Computed values

Calculations on Ca3Pt5Ga6 (Pmmn, orthorhombic) with DFT-r2SCAN yield an average Bader volume of Ca of 12.8 Å^3, an average Bader volume of Pt of 25.2 Å^3 and an average Bader volume of Ga of 15.0 Å^3.